Simulation summary

formula	symmetry	system	method	remark	bulk elastic modulus [GPa]	observed
CuAu-ordered Ga2PAs	P-4m2	-	PBEsol+D3(BJ)	-	78	-
CoNiAsP	P3m1	1 + 1 superlattice	SevenNet-0 (machine-learned potential)	-	167	-
CrMoNi6	Pmm2	1 + 1 superlattice	MACE-MPA-0 (machine-learned potential)	-	214	-
ordered LaTeBr0.5Cl0.5	P21/c	2 + 2 superlattice	MACE-MPA-0 (machine-learned potential)	-	56	-
HgZnSeS	R3m	1 + 1 superlattice	DFT-PBE	-	51	-
PdCuInBi	P3m1	-	PET-MAD-S 1.6 (machine-learned potential)	-	84	-
Sb4S2TeSeI4	Pm	1 + 1 superlattice	PET-MAD-S 1.6+D3(BJ) (machine-learned potential)	-	20	-
CsSnBrI2 perovskite	P4/mmm	-	PET-OMAD-S (machine-learned potential)	-	18	-
ZnCdHg4S2Te4	P3m1	1 + 1 superlattice	Stillinger-Weber (force field)	-	47	-
Cs2SnBr3Cl3	R-3m	2 + 2 superlattice	PET-MAD-S 1.6 (machine-learned potential)	-	11	-
Al3Ga3P2As4	Pmn21	2 + 2 superlattice	MACE-MPA-0 (machine-learned potential)	-	79	-
Ta2WCo	Fm-3m	-	EAM (force field)	-	168	-
HfNbSi2C4	P3m1	1 + 1 superlattice	PET-OMat-S (machine-learned potential)	-	172	-
ordered AlSb0.5As0.5	P-4m2	1 + 1 superlattice	DFT-PBE	-	57	-
PdPtGeSi	Pmn21	2 + 2 superlattice	PET-OMAD-S (machine-learned potential)	-	159	-
Mg3AsP	Cmme	1 + 1 superlattice	MACE-MPA-0+D3(BJ) (machine-learned potential)	-	58	-
In2BiSbSe4	C2/m	-	PET-OMat-S (machine-learned potential)	-	41	-
InGaNAs	Pmm2	-	MACE-MPA-0 (machine-learned potential)	doubtful: it relaxed to a cell whose proportions differ from the given one's by over 8%	75	-
fluorite-type SrCl2	Fm-3m	-	DFT-r2SCAN	-	37	bulk modulus = 36 GPa (fluorite, 298 K, isothermal, from single-crystal constants, Brillouin scattering elastic constants)
Ta2VN3	P-6	-	SevenNet-0 (machine-learned potential)	-	270	-
KGeSb	P63mc	-	PET-OMAD-S (machine-learned potential)	-	27	-
tungsten(IV) sulfide	P63/mmc	-	GFN1-xTB (tight binding)	-	63	bulk modulus = 61 GPa
Ni3SeS	R3	1 + 1 superlattice	PET-OMat-S (machine-learned potential)	-	117	-
TiWCo4	F-43m	-	MACE-MPA-0 (machine-learned potential)	-	209	-
Fe2NiPt	Pmmm	-	SevenNet-l3i5 (machine-learned potential)	doubtful: it relaxed to a cell whose proportions differ from the given one's by over 8%	169	-
ordered YNbN2Se0.5S0.5	P-6m2	1 + 1 superlattice	PET-MAD-S 1.6 (machine-learned potential)	-	154	-
InScGaAlO6	R3	1 + 1 superlattice	MACE-MPA-0 (machine-learned potential)	-	183	-
ordered Cd0.25Mg0.25Zn0.5Se0.5S0.5	P3m1	2 + 2 superlattice	PET-OMat-S+D3(BJ) (machine-learned potential)	-	59	-
tungsten sulfide selenide	P-6m2	2 + 2 superlattice	PET-OMat-S+D3(BJ) (machine-learned potential)	-	58	-
ordered Cd0.5Hg0.5S0.5Te0.5	R3m	-	PET-MAD-S 1.6 (machine-learned potential)	-	46	-
SnSi2	I41/amd	-	GFN1-xTB (tight binding)	-	77	-
NbVW2Ge4Si4	Pmma	2 + 2 superlattice	PET-OMat-S (machine-learned potential)	-	169	-